Calculated properties

amorphous InGaZnO4 of low density (5.53 g/cm³), O atom (bonded to 1 In, 2 Ga and 1 Zn; 3.99 Å from the defect) at interstitial H (charge +1; as a hydroxyl; nearest metals Zn at 2.4 Å, Zn at 2.4 Å, Zn at 2.4 Å, Ga at 2.4 Å and In at 2.7 Å) | r²SCAN (remark: such values missed their lab check; a learned potential made the glass) | ¹⁷O C_Q: -2.22 MHz | quadrupolar asymmetry: 0.45
hydroxylated monoclinic ZrO₂(-111) surface (4.5 bridging OH/nm²), C atom (in C3H9Si; bonded to 3 H and Si; one of 3 alike) of the adsorbed product of the step O-H* + SiMe3(NMe2) → O-SiMe3* + HNMe2, at a coverage of 0.75/nm² | r²SCAN ΔSCF on r²SCAN+rVV10 geometries (remark: its lab check passed, but had no case like this; the product may have lower forms) | C 1s BE (vs. E_vac of the adsorbate-free surface, one-point calibration to experiment): 288.91 eV
Si, B_Si-Te_Si associate, charge +1, atom: B with 3 Si at 2.08 Å and 1 Te at 2.40 Å, part of the defect | r²SCAN ΔSCF (remark: such values missed their lab check, which had only other elements; one k-point can split like atoms by about 0.3 eV) | B 1s core-level shift with respect to B_Si in the -1 charge state: 1.51 eV | initial-state term of ΔEB(B 1s) (reference: B on the Si site, defect charge -1): 1.50 eV | core-hole screening contribution to the B 1s binding-energy shift with respect to substitutional B_Si with charge -1: 0.01 eV
amorphous In-Ga-Zn oxide (In:Ga:Zn = 1:3:6), O atom (of a hydroxyl; neighbours Ga at 1.89 Å (which has 4 O), Zn at 2.06 Å (4 O); H at 0.965 Å; 0.97 Å from the defect) at interstitial H (charge +1; as a hydroxyl; nearest metals Ga at 2.4 Å, Zn at 2.6 Å, Zn at 2.7 Å, Zn at 2.8 Å and Ga at 3.2 Å) | LAK with a full core hole on r²SCAN geometries (remark: such values missed their lab check; a learned potential made the glass) | E_onset(with defect) − E_onset(without defect) for the same atom's O K-edge absorption: 0.60 eV | centre-of-gravity shift of the O K-edge absorption spectrum with respect to the same atom in the defect-free cell: 0.71 eV
a-SiO₂ with OH coverage of 4.1 nm⁻², C atom (in a molecule with no bond to the surface; bonded to 3 H and C) of intact adsorbed Si(nPr)Cl3, at a coverage of 0.69/nm² | HSE06 ΔSCF on r²SCAN+rVV10 geometries (remark: not checked against measurements; one small patch, and a learned potential made the glass; the surface is metastable, as it has a lower form) | core-level C 1s binding-energy shift (relative to C bonded to 3 H and C in gaseous Si(nPr)Cl3): -1.30 eV
(2×1) Ge(100) with Cl on every dimer atom, one each, etch step (*Ge)2(*GeCl)GeCl + Cl(g) → (*Ge)2GeCl2 + *GeCl• (Cl• breaking the Ge-Ge dimer bond), simulation cell with a 1.28 nm² cross-section parallel to the surface | HSE06-D3(BJ)//r²SCAN+rVV10 with a ωB97M-V cluster correction (remark: not checked against measurements; without the halogen atom's spin-orbit coupling) | ΔE_rxn (separated reactants → product): -1.71 eV
gaseous BaF, name: barium monofluoride | ωB97X-D3(BJ) | Ba partial atomic charge (Hirshfeld): 0.47 e | F partial atomic charge (Hirshfeld): -0.47 e | unpaired spin population on barium from Hirshfeld analysis: 0.99 | unpaired spin population on fluorine from Hirshfeld analysis: 0.01
HfF₄(100), reaction Hf* + PMe3(g) → Hf(PMe3)* at a top Hf atom (originally bonded to 6 F), simulation cell with a 1.52 nm² cross-section parallel to the surface | ωB97M-V//r²SCAN+rVV10 (remark: not checked against measurements) | reaction energy of the ligand's uptake: -1.73 eV